First-principles data

| Crystal | Space group | Functional | Result |
|---|---|---|---|
| SrSnO2 | Pmmn, orthorhombic | r2SCAN+rVV10 | calculated density 4.82 g cm⁻³; E_hull (compound itself excluded from the hull) 187 meV/atom; cohesive energy per atom 4.97 eV atom⁻¹ |
| MgIn2O4 | Imma | r²SCAN | calculated density 6.02 g cm⁻³; E_hull (compound itself excluded from the hull) 33 meV/atom; cohesive energy per atom 4.69 eV atom⁻¹ |
| Er2CI2 | P-3m1, trigonal | HSE06 | calculated density 6.99 g cm⁻³; E_hull (compound itself excluded from the hull) -11 meV/atom |
| Hf2NiAl3 | R-3m, rhombohedral | r²SCAN | calculated density 8.56 g cm⁻³; E_hull (compound itself excluded from the hull) 17 meV/atom; cohesive energy per atom 5.30 eV atom⁻¹; total DOS at the Fermi energy 0.63 per eV per atom |